First-principles data

Ca3SSe2 in P-3m1, trigonal by r2SCAN -> hole conductivity effective mass (directional harmonic mean) 0.481 m_0
AgCuLa2Cd2P4 in Cm, monoclinic by PBEsol (remark: doubtful: the gap is so narrow that the bands may be inverted) -> hole conductivity effective mass (directional harmonic mean) 0.273 m_0
BiAgBaTe3 in P2_1/m, monoclinic by mTASK (remark: doubtful) -> hole conductivity effective mass (directional harmonic mean) 0.782 m_0
Na2Pt2P2S7O in Cm by PBEsol -> hole conductivity effective mass (directional harmonic mean) 1.650 m_0, highest zone-center phonon frequency of the computed cell 948.8 cm^-1
Ba3AsBr3 in Pm-3m, cubic by PBEsol -> hole conductivity effective mass (directional harmonic mean) 0.307 m_0, GH 15.69 GPa, VRH-averaged elastic modulus E 39.82 GPa, C11 70.96 GPa, C12 7.64 GPa
ZnCd2CaTe4 in R3m, rhombohedral by PBEsol -> hole conductivity effective mass (directional harmonic mean) 0.355 m_0
AuSr2P in R3m, rhombohedral by optB88-vdW (remark: doubtful) -> hole conductivity effective mass (directional harmonic mean) 1.569 m_0
Sn2ZrHfS8 in I-4m2, tetragonal by r2SCAN+SOC -> hole conductivity effective mass (directional harmonic mean) 0.883 m_0
TiBaP2O8 in P-3m1, trigonal by SOGGA11 (remark: doubtful) -> hole conductivity effective mass (directional harmonic mean) 2.658 m_0
LaFr3F6 in I4/m, tetragonal by r2SCAN (remark: doubtful: two programs disagree under PBEsol) -> hole conductivity effective mass (directional harmonic mean) 1.335 m_0
Sn3Te2I2 in C2/m, monoclinic by r2SCAN+rVV10 -> hole conductivity effective mass (directional harmonic mean) 0.148 m_0
Cu2CaTe2 in P-3m1, trigonal by LDA -> hole conductivity effective mass (directional harmonic mean) 0.221 m_0